compound  case  functional  remark  stretched Ir-C bond length in the TS geometry (bond breaking) [Å]  magnitude of the imaginary vibrational wavenumber at the saddle point, slab kept rigid [cm⁻¹]  q_ads(TS), net Bader charge [e]  ΔZPE‡ (forward) [eV]
reaction Ir(EtCp)(chd)* → Ir(chd)* + (EtCp)* on Ir(211) precovered with 7.7 O per nm²  1.82 nm² cell, chd: 1,3-cyclohexadiene  rev-vdW-DF2  the barrier may be too high, as the path starts above the reactants' lowest state  2.69  267  0.29  -0.01